DFT results

At the a mean-field microkinetic model on rev-vdW-DF2 (worse than guessing on published processes) level, thermal ALD of Ir on Ir(111) from IrCl3, then CH3CH(CH3)OH (doses: 10 Pa for 2 s then 100 Pa for 10 s, with 5 s purges) (remark: this model missed its lab check; no growth of Ir; that may be false, as this functional puts deposition too far uphill; growth may be false, as a reactant would probably just condense) shows a net per-cycle Ir growth at 100 °C of 0.00 atoms/nm².